Computed values

According to HSE06 ΔSCF on r2SCAN+rVV10 geometries, an F atom (bonded to Si; F-Si 1.63 Å) of intact adsorbed SiF4 on bare monoclinic HfO2(-111) (coverage 0.76 per nm²) (remark: not checked against measurements; at best metastable, as a reacted form is lower) has a F 1s binding energy shift relative to F bonded to Si in gas-phase SiF4 of -3.90 eV.
At the HSE06 ΔSCF on r2SCAN+rVV10 geometries level, an F atom (in FN; bonded to N, and to Mg of the surface) of reacted NF3 (split into FN (on Mg and O) and 2 × F (on Mg)) on clean MgO(100) (adsorbed at an areal density of 0.71/nm²) (remark: not checked against measurements; other products may be lower; less sure, as electrons probably drifted into a level that the hole pulls down) shows a F 1s binding energy shift relative to F bonded to N in gas-phase NF3 of -5.31 eV.
At the PBEsol ΔSCF on r2SCAN+rVV10 geometries level, an F atom (bonded to Ga of the surface) of reacted ClF3 (split into Cl (on As), F (on As) and 2 × F (on Ga)) on clean GaAs(110) (adsorbed at an areal density of 0.74/nm²) (remark: not checked against measurements; other products may be lower) shows a ΔBE F 1s vs. gaseous ClF3 reference averaged over 3 F atoms bonded to Cl of -4.39 eV.
At the PBEsol ΔSCF on r2SCAN+rVV10 geometries level, an F atom (in CF; bonded to C) of reacted CF2 (split into CF (on Al and O) and F (on Al)) on non-crystalline Al2O3 carrying 7.2 fluorine atoms per nm² of surface (adsorbed at an areal density of 0.90/nm²) (remark: not checked against measurements; one small patch, and a learned potential made the glass; the surface is metastable, as it has a lower form; other products may be lower) shows a F 1s binding energy shift relative to F bonded to C in gas-phase CF2 of -1.71 eV.
According to RPBE ΔSCF on r2SCAN+rVV10 geometries, an F atom (bonded to Ir of the surface; one of 3 alike) of reacted ClF3 (split into Cl (on Ir) and 3 × F (on Ir)) on (2×2) phase of fcc-site O on Ir(111) at 1/4 ML coverage (adsorbed at an areal density of 0.98/nm²) (remark: not checked against measurements; other products may be lower) has a ΔEB(F 1s) + Φ(adsorbate-free surface), relative to the average over 3 F bonded to Cl in gaseous ClF3 of -5.55 eV.
At the HSE06 ΔSCF on r2SCAN geometries level, the F_O–Ga_Zr center in monoclinic zirconium dioxide (P2_1/c) (charge -2, on the O site with 3 Zr at 2.05 to 2.16 Å, atom: F with 2 Zr at 2.07 to 2.21 Å, 1 Ga at 2.34 Å and 1 O at 2.46 Å, part of the defect) (remark: such values missed their lab check, which had only other elements) shows a F 1s core-level binding energy shift relative to substitutional F on the O site in charge state +1 of -1.57 eV.
At the HSE06 ΔSCF on r2SCAN+rVV10 geometries level, an F atom (in F5W; bonded to W; F-W 1.88 Å; one of 4 alike) of the adsorbed product of the step S-H* + WF6 → S-WF5* + HF on Ge(100)-(2×1) with every dimer capped by one SH and one H, the SH groups aligned on one side of the row (adsorbed at an areal density of 0.78/nm²) (remark: not checked against measurements; the product may have lower forms; less sure, as electrons probably drifted into a level that the hole pulls down) shows a F 1s binding energy shift relative to F bonded to W in gas-phase WF6 of -3.33 eV.
At the PBEsol ΔSCF on r2SCAN+rVV10 geometries level, an F atom (bonded to 2 La of the surface) of reacted F2 (split into 2 × F (on La)) on adsorbate-free hexagonal La2O3(0001) (adsorbed at an areal density of 0.83/nm²) (remark: not checked against measurements; other products may be lower; a little less sure, as it converged slowly) shows a F 1s core-level shift with respect to F bound to another F in gaseous F2 of -8.54 eV.
According to HSE06 ΔSCF on r2SCAN+rVV10 geometries, an F atom (in F4HMoO; bonded to Mo; accepting an H bond from O; one of 4 alike) of the adsorbed product of the step O-MoF5* + H2O → O-MoF4(OH)* + HF (earlier: MoF6 binds at O-H and loses F as HF) on amorphous InGaZnO4 with 6.9 OH per nm² (coverage 0.86 per nm²) (remark: not checked against measurements; one small patch, and a learned potential made the glass; the surface is metastable, as it has a lower form; the product may have lower forms) has a F 1s binding energy shift relative to F bonded to Mo in gas-phase MoF6 of -3.65 eV.